a (101)-oriented potassium trifluoromethoxide surface [P21/c] was studied in r²SCAN+rVV10, where its surface energy equals 0.27 J m⁻².
Within r²SCAN+U with independent particles and r²SCAN+U's gap, at long wavelengths, V4Ti2O9 [P-3c1] is found to have an IPA birefringence Δn(0) in the static limit of 0.765 and a long-wavelength refractive index (IPA) of 3.11.
Within r²SCAN with independent particles and HSE06's gap, at long wavelengths, VZrO4 [P2/c] (gap: HSE06, wavelength: 193, thickness: 500) is found to have a long-wavelength refractive index (IPA) of 2.26 and an IPA birefringence Δn(0) in the static limit of 0.124.
Bi4Pt4Ba3 [Imm2] was studied in r²SCAN+rVV10, where its shear modulus equals 17 GPa and its elastic modulus (E) equals 48 GPa.
Sn2PdNi [Pmc21] was studied in linear response in r²SCAN, where its e-ph coupling parameter λ from the r²SCAN meta-GGA equals 0.26.
Sr2GdRuO6 [P21/c] (temperature: 300, mass of: Sr, mass: 200.0) was studied in Boltzmann equation in r²SCAN, with Sr's mass set to 200, where its r²SCAN BTE mode-averaged phonon linewidth normalized by frequency at room temperature with mass substitution on one element equals 2.90 %, its relative coherence contribution to the lattice thermal conductivity at room temperature (BTE, r2SCAN, one element's mass changed) equals 11.00 %, its relative weight of four-phonon processes in the scattering of heat-conducting phonons at room temperature after changing the mass of one atomic species (r2SCAN Boltzmann transport) equals 12.0 % and its mean free path Λ_50 at which the normalized cumulative κ_lat reaches 0.5 (r²SCAN BTE, one element's mass modified, T = 300 K) equals 54.4 nm.
Within r²SCAN, from the optical spectrum, Sn7Os3 [Im-3m] is found to have an ω_p,intra of 2.58 eV.
Zr2Pd3P3 [Pnma] was studied in DFT-r2SCAN, where its formation enthalpy equals -0.99 eV per atom.
Within DFT-r2SCAN, BeCdTe2 [I-42d] is found to have a lattice thermal conductivity κ_a at room temperature from r2SCAN BTE calculations of 6.74 W/mK, a lattice thermal conductivity along the b axis at room temperature (BTE, r2SCAN) of 6.74 W/mK, a c-axis lattice thermal conductivity at room temperature from the Boltzmann transport equation with r2SCAN of 5.84 W/mK, a Λ_50 at room temperature (phonon BTE, r2SCAN) of 154.2 nm, an average LTC at room temperature excluding isotope scattering, from r2SCAN Boltzmann transport calculations of 6.62 W/mK and a four-phonon scattering rate of heat-carrying phonons normalized to their total rate at room temperature (Boltzmann equation, r2SCAN functional) of 12.0 %.
Within r²SCANh, molybdenum(III) oxide [R-3c] is found to have a volume per atom of 10.7 Å³/atom.
a (21-31)-oriented manganese orthotellurate surface [R-3] was studied in DFT-r2SCAN, where its ionisation energy equals 4.78 eV.
AgCuCdSiTe4 [I-4] was studied in AMSET without the carriers' screening of phonons (r²SCAN's bands fitted to HSE06's, with spin-orbit coupling), where its AMSET-predicted Seebeck coefficient α at 600 K for 10¹⁹ cm⁻³ electron doping equals -206 uV/K, its 1/τ_POP (electrons, pure crystal, 600 K) equals 34.3 per ps and its Fröhlich scattering fraction for electrons in the impurity-free crystal at 600 K equals 88 %.
Within r²SCAN, with independent particles, Mn5SiC [Cmcm] is found to have an Im(ñ) of the film at 193 nm of 2.05 and an optical constant n of the film at a wavelength of 193 nm of 1.70.
epsilon-VO(PO4) [Cc] was studied in DFT-r2SCAN, where its κ_L along the highest-κ direction at room temperature (r2SCAN, BTE) equals 9.00 W/mK.
CdCu2SiSeS3 [Cm] (temperature: 300, mass of: Cd, mass: 65.4) was studied in Boltzmann equation in r²SCAN, with Cd's mass set to 65.4, where its average lattice thermal conductivity at room temperature (BTE, r2SCAN) with the atomic mass of one element changed equals 3.98 W/mK, its largest eigenvalue of κ_lat (r2SCAN, phonon BTE, T = 300 K, one element's mass altered) equals 4.54 W/mK, its smallest principal component of the lattice thermal conductivity tensor at room temperature from the Boltzmann transport equation with r²SCAN and a modified mass for one element equals 3.27 W/mK, its ratio of maximum to minimum directional lattice thermal conductivity at room temperature from the Boltzmann transport equation with r2SCAN and an altered atomic mass for one element equals 1.39, its direction-averaged κ_L at room temperature without isotope scattering (r2SCAN phonon BTE, modified atomic mass for one element) equals 4.01 W/mK and its r²SCAN BTE mode-averaged phonon linewidth normalized by frequency at room temperature with mass substitution on one element equals 3.25 %.
Ga2PbTe2Se2 [Cccm] was studied in r²SCAN+rVV10, where its volume per atom equals 29.1 Å³/atom.
Within r²SCAN, Reuss's bound at 300 K, Al6MoO12 [R-3] is found to have a r2SCAN Reuss-averaged bulk modulus at room temperature of 229.4 GPa.
Within DFT-r2SCAN, the (011) surface of TaNbCu2Al2 [Amm2] is found to have a surface energy of 2.47 J m⁻².
LaBa4O5 [I4/m] was studied in r²SCAN, with independent particles, where its Im(ñ) of the film at 365 nm equals 0.04 and its optical constant n of the film at a wavelength of 365 nm equals 1.97.
BiAl2As [I-42d] was studied in G0W0@r²SCAN (with r²SCAN's spin-orbit coupling added), where its calculated E_g^dir (G0W0+SOC) equals 1.33 eV and its smallest vertical gap minus band gap by single-shot GW including spin-orbit effects equals 0.00 eV.
gamma-indium(III) selenide [P61] was studied in r²SCAN+rVV10, where its calculated Kane energy at the minimum direct band gap equals 1.75 eV.
Within DFT-r2SCAN, a (201)-oriented Fe13Ge2 surface [C2/m] is found to have a WF of 4.26 eV.
bismuth scandate [C2/c] was studied in r²SCAN+rVV10, where its density equals 7.40 g/cc, its signed distance to the hull of all other phases (positive above) equals 18 meV atom⁻¹ and its cohesive energy (E_coh) equals 5.65 eV per atom.
Sb8S3 [R-3m] was studied in r²SCAN+D4, where its volume per atom equals 28.1 Å³/atom.